DFT results

DD-r²SCANH with spin-orbit coupling run on LiReO4 [I-4] finished: theoretical band gap = 9.1 eV
PBE run on calcium telluride (CaTe) [No. 194], no spin finished: formation energy per atom = -1.5 eV/atom; vs expt.: CaTe (NaCl type, Fm-3m): formation enthalpy -65 kcal/mol (298 K)
r²SCAN+rVV10 run on MoCl2F [C2/m] finished: crystal density = 3.81 g/cm^3, decomposition energy (negative if stable) = -15 meV/atom, cohesive energy of the solid = 4.10 eV/atom
r²SCAN+U run on lithium copper iron oxide (LiCuFe2O4) [No. 6] finished: crystal density = 4.51 g/cm^3, decomposition energy (negative if stable) = 82 meV/atom
r²SCAN+U run on nickel technetium oxide (NiTcO3) [No. 155] finished: formation energy per atom = -1.5 eV/atom
r2SCAN run on actinium ruthenium phosphide (AcRu2P2) [No. 139] finished: formation energy per atom = -1.1 eV/atom
r2SCAN run on BaTe3 [P-421m] finished: net magnetic moment μ = 0.0 μB per atom
r²SCAN+U+rVV10 run on K3Fe2Cl7F2 [No. 8] finished: formation energy per atom = -1.9 eV/atom
r2SCAN run on strontium gallium germanide (SrGaGe) [No. 186] finished: formation energy per atom = -0.6 eV/atom
r2SCAN run on Cu2ZnTcO6 [P-1] finished: formation energy per atom = -1.1 eV/atom
HSE06 run on LiLa(CO3)2 [No. 15] finished: theoretical band gap = 7.0 eV
r²SCAN+D4 with independent particles and HSE06's gap run on ordered YCuSe0.5S1.5 [No. 2], gap: HSE06, wavelength: 589, thickness: 500 finished: ε∞ (IPA) = 8.14